Ca₄ZnAl in P4/mmm; PBEsol (remark: without LO-TO splitting); maximum zone-center phonon frequency (no LO-TO splitting) 219 cm⁻¹